Q: What does r2SCAN give for H at an interstitial site in low-density amorphous InGaZnO₄, ρ = 4.75 g cm⁻³ (charge +1, as a hydroxyl whose O is bonded to In at 2.20 Å, In at 2.25 Å, In at 2.34 Å, with the next O 2.34 Å from H) (remark: a learned potential made the glass; this method's wavenumbers just missed their lab check)?
A: The harmonic O–H bond-stretching wavenumber is 3650 cm^-1, the length of the O–H bond is 0.972 Å and the QB(H) is 0.58 e.

Task: estimate the r2SCAN result for H_i defect in amorphous In-Ga-Zn oxide, cation ratio In:Ga:Zn = 2:3:1 (charge -1, as a hydroxyl whose O is bonded to Ga at 2.08 Å, In at 2.16 Å, In at 2.28 Å, with the next O 2.32 Å from H) (remark: a learned potential made the glass; this method's wavenumbers just missed their lab check).
Answer: harmonic O–H bond-stretching wavenumber 3619 cm^-1, length of the O–H bond 0.972 Å and QB(H) 0.59 e

Q: What does r2SCAN give for H_i defect in amorphous In-Ga-Zn oxide, cation ratio In:Ga:Zn = 10:1:1 (charge -1, as a hydroxyl whose O is bonded to Zn at 2.06 Å, In at 2.24 Å, In at 2.30 Å, with the next O 2.59 Å from H) (remark: a learned potential made the glass; this method's wavenumbers just missed their lab check)?
A: The harmonic O–H bond-stretching wavenumber is 3664 cm^-1, the length of the O–H bond is 0.972 Å and the QB(H) is 0.59 e.

Q: What does r2SCAN give for H_i defect in amorphous In-Ga oxide, cation ratio In:Ga = 2:1 (charge +1, as a hydroxyl whose O is bonded to In at 2.20 Å, In at 2.20 Å, In at 2.48 Å, with the next O 1.83 Å from H) (remark: a learned potential made the glass; this method's wavenumbers just missed their lab check)?
A: The harmonic O–H bond-stretching wavenumber is 3288 cm^-1, the length of the O–H bond is 0.989 Å and the QB(H) is 0.61 e.